Simulation summary

crystal	symmetry	system	measured	method	result
MoNbN2	Pmma	neutral interstitial N (N(i)), vs. pure elements, 32 atoms/cell	-	r2SCAN+SOC	defect formation energy 2.56 eV
Pt4SnS3Se7	P3m1	substitutional Br impurity at the S site (Br(S)) (site 2 of 3), 1 of 12 replaced	-	rVV10	density of states within about 0.4 eV of the Fermi level 0.275 states/eV per atom
In4MnMgSe3S5	Cm	-	-	HSE06 hybrid DFT	net moment 0.36 μB/atom
hexagonal FeGe	-	-	ordered moment 1.7 μB (hexagonal, for Fe, neutron diffraction)	v2-sregTM	density of states within about 0.4 eV of the Fermi level 0.740 states/eV per atom; spin polarisation near the Fermi level -40.65 %; largest spin moment on one atom 1.471 μB